Calculated properties

G0W0@ωB97X-D3(BJ)//ωB97X-D3(BJ) predicts that gaseous W(OH)3 (name: trihydroxotungsten) (remark: not checked against measurements; a ground state's spin is unsure) has a negative of the energy of occupied level 1 relative to vacuum, counted from the highest, degenerate levels grouped of 7.7 eV, a negative of the energy of occupied level 2 relative to vacuum, counted from the highest, degenerate levels grouped of 8.8 eV, a negative of the energy of occupied level 3 relative to vacuum, counted from the highest, degenerate levels grouped of 11.6 eV, a negative of the energy of occupied level 4 relative to vacuum, counted from the highest, degenerate levels grouped of 12.0 eV, a negative of the energy of occupied level 5 relative to vacuum, counted from the highest, degenerate levels grouped of 12.9 eV and a negative of the energy of occupied level 6 relative to vacuum, counted from the highest, degenerate levels grouped of 13.3 eV.